Computed values

Within LDA, a neutral N vacancy (V$_\text{N}$) (next to 2 Hf, 1 Ti and 3 Zr) in HfZr$_2$TiN$_4$ (I$\bar{4}$m2) (32-atom cell) is found to have a mean density of states in a window of roughly ±0.4 eV centred on E$_F$ of 0.381 states/eV per atom.

Within r2SCAN+SOC, an Ag-for-Pd substitution (Ag$_\text{Pd}$) (site 2 of 3) in Pd$_5$AuAl$_6$ (P2/m) (1 in 20) (remark: doubtful: it includes the strain energy of another functional's geometry) is found to have an energy of substitution of 1.7 eV.

A (10$\bar{1}$1)-oriented film of IrPd$_2$Sn$_4$ (about 11 Å thick (on the ordered crystal's own axes)) was studied in PBEsol, where its lattice parameter a equals 4.193 angstrom, its unit cell dimension b equals 19.11 angstrom, its mean distance to the closest neighbouring atom equals 2.662 angstrom and its vertical height h between the lowest and highest atoms equals 9.148 angstrom.

The (001) face of PbF$_3$ (Fm$\bar{3}$m) (4.5 Å film) was studied in r2SCAN, where its EA equals 5.1 eV.

A 2D form of Hf$_3$TiBi$_4$ (Pmmn) (1 layer) was studied in r2SCAN+D3(BJ), where its cleaving energy equals 0.5 J/m2.

The (11$\bar{2}$0) face of Ba$_2$PdGe (R3m) (9.0 Å film) was studied in r2SCAN+SOC (remark: doubtful: it includes the strain energy of another functional's geometry), where its surface energy γ equals 0.6 J/m2.

Within r2SCAN, ScZr$_2$Zn$_3$ (P4/mmm) is found to have a lattice parameter a of 3.309 angstrom and a cell length c of 10.06 angstrom.

SrCo2GeP (I4mm) was studied in PET-OMat-S (machine-learned potential), where its Hill shear modulus equals 38.47 GPa, its Young's modulus (Voigt–Reuss–Hill average) equals 97.97 GPa, its elastic constant C$_{11}$ equals 156.2 GPa, its elastic constant C$_{12}$ equals 40.48 GPa, its elastic constant C$_{13}$ equals 60.46 GPa and its elastic constant C$_{33}$ equals 67.05 GPa.